Simulation summary

Sr2CaSnTeSe3 in Pm by DFT (PBEsol) -> static dielectric constant 23.9
orthorhombic Zr$_5$In$_3$ in Cmmm, constrained to the Ti$_5$In$_3$ lattice by HSE06 hybrid DFT -> calculated E$_g$ 0.00 eV
VP in Pnma by DFT (PBEsol) -> D(E) averaged from about 0.2 eV below to about 0.2 eV above E$_F$ 0.432 states/eV per atom
trigonal ordered Sn$_{0.25}$Si$_{0.75}$ in P3m1, -1% axial strain in the [0001] direction by GFN1-xTB (tight binding) -> cell volume per atom 24.0 Å3/atom
InAl4Sb3As2 in R3m by mTASK -> orientationally averaged effective hole mass (harmonic average) 0.256 m_0
orthorhombic InGaTe$_3$ in Cmc2$_1$, +3% axial strain in the [100] direction by PET-MAD-S 1.6+D3(BJ) (machine-learned potential) -> minimum optical phonon frequency ω$_{min}$ at the Γ point (imaginary modes negative) 22.96 cm⁻¹
rhombohedral ordered Mg$_{0.4}$Cd$_{0.6}$Te in R3m, biaxially strained by -3% in the (10$\bar{1}$0) plane by DFT (PBEsol) -> strain energy 10.94 meV/atom, direction-averaged in-plane stress σ$_{ip}$ (positive for tension) -1.718 GPa
tetragonal Mn$_2$Pt$_3$ in I4/mmm by PBEsol+DMFT (remark: not the ground state) -> largest paramagnetic-state d-shell local moment at long times 3.829 μ_B, largest unscreened (instantaneous) d-shell local moment 3.953 μ_B
tetragonal LiInS$_2$ in I4$_1$/amd by DFT (PBEsol) -> formation energy -0.89 eV/atom
HfTi4ZrN6 in P4/mmm by HISS -> calculated E$_g$ 0.00 eV
cubic LiTiPdAl in F$\bar{4}$3m by BEEF-vdW -> elastic stiffness constant C$_{44}$ 103.3 GPa, ν (Hill average) 0.251, longitudinal wave velocity of the polycrystalline aggregate 6.157 km/s, aggregate shear-wave velocity V$_S$ 3.548 km/s, Debye temperature (elastic) 478.9 K
wolframite NiWO$_4$ by PBEsol0 (remark: not the ground state) -> net magnetization 0.33 Bohr magnetons per atom